| crystal | space group | system | method | result |
|---|---|---|---|---|
| Cs2PbBr6 | Fm-3m | constrained to the Cs2TiBr6 lattice | DFT (LDA) | theoretical E_g 0.3 eV |
| ZrPd2Sn | Fm-3m | - | BEEF-vdW | cell volume per atom 19 Å³ per atom |